At the DFT-r2SCAN level, a RuTh3Te2(001) slab in C2/m, No. 12 shows a work function φ of 4.38 eV. According to RPBE, a Zr3AlN2(10-10) slab in P63/mmc, No. 194 has an energy of adsorption of CO (GGA-RPBE) of -1.47 eV. According to r²SCAN+rVV10, MgS2O7 (magnesium pyrosulfate) in P-1, No. 2 has a net spin moment of 0.00 μB/atom. At the r²SCAN+rVV10 level, ZrAgCsTe3 in Cmcm, No. 63 shows an elastic shear modulus of 18 GPa and a modulus of elasticity of 45 GPa.